Q: What does GLLB-SC give for PbZn3SSe3 (Pmm2)?
A: The electron effective mass is 0.29 m_e.

Q: What does r2SCAN give for SbCrF6 (No. 148)?
A: The electron effective mass is 1.02 m_e.

Task: estimate the r2SCAN result for Cs3KAu2AsP (No. 6).
Answer: electron effective mass 0.43 m_e

Q: What does PBEsol give for YLuO3 (No. 155)?
A: The electron effective mass is 0.43 m_e.

Q: What does r2SCAN+D3(BJ) give for MgCu2SiS2TeSe (No. 1)?
A: The electron effective mass is 0.24 m_e.

Q: What does LDA give for SrSnPbTe3 (No. 44)?
A: The electron effective mass is 0.14 m_e.

Q: What does HSE06 give for Mg2SiSe4 (No. 121)?
A: The electron effective mass is 0.24 m_e.

Q: What does v2-sregTM give for Y2C3N6 (No. 12)?
A: The electron effective mass is 0.79 m_e.

Q: What does PBEsol give for Mg4CdZnSe6 (No. 10)?
A: The electron effective mass is 0.24 m_e.

Task: estimate the PBEsol result for CaPbTi2O6 (Pmm2) (remark: doubtful).
Answer: electron effective mass 0.85 m_e

Task: estimate the PBEsol result for YTeCl (No. 129).
Answer: electron effective mass 0.38 m_e

Task: estimate the HSE06 result for CsYBiH (No. 156) (remark: doubtful).
Answer: electron effective mass 1.74 m_e

Task: estimate the OFR2 result for Ga3Al4N7 (No. 160).
Answer: electron effective mass 0.24 m_e

Q: What does r2SCAN give for CsKAs2O4 (No. 5) (remark: doubtful)?
A: The electron effective mass is 0.96 m_e.

Task: estimate the rSCAN result for RbCsSc2Te4 (No. 187).
Answer: electron effective mass 0.63 m_e

Q: What does r2SCAN give for Ir4As4Te3Se (No. 146)?
A: The electron effective mass is 0.37 m_e.

Task: estimate the PBEsol result for LuBiO4 (No. 15).
Answer: electron effective mass 0.24 m_e

Task: estimate the r2SCAN+rVV10 result for HfSnPtSe3S3 (No. 1) (remark: doubtful).
Answer: electron effective mass 0.68 m_e

Q: What does r2SCAN give for CsBaP (No. 129)?
A: The electron effective mass is 0.34 m_e.

Task: estimate the r2SCAN+SOC result for Sr2ThLi2Te5 (C2/m).
Answer: electron effective mass 0.50 m_e

Task: estimate the r2SCAN result for MgCd3Zn2Se6 (No. 156).
Answer: electron effective mass 0.13 m_e

Q: What does rMGGAC give for FrCsAgTlCl6 (No. 216)?
A: The electron effective mass is 0.30 m_e.

Q: What does r2SCAN give for MgZnGeSe4 (No. 82)?
A: The electron effective mass is 0.23 m_e.

Task: estimate the r2SCAN result for CsSr2O6I (No. 146).
Answer: electron effective mass 0.63 m_e